Q: What does DFT-r2SCAN give for BaGaSi (P-6m2) (remark: doubtful)?
A: The ρ_ab (phonon-limited, 300 K) is 94.52 μΩ·cm, the phonon-limited resistivity along the c axis at room temperature is 418.6 μΩ·cm, the λ is 1.385 and the average distance an electron travels between collisions at room temperature is 1.815 nm.

Q: What does DFT-r2SCAN give for B11 AuTi (P4/nmm)?
A: The ρ_ab (phonon-limited, 300 K) is 12.83 μΩ·cm, the phonon-limited resistivity along the c axis at room temperature is 32.77 μΩ·cm, the λ is 0.247 and the average distance an electron travels between collisions at room temperature is 8.944 nm.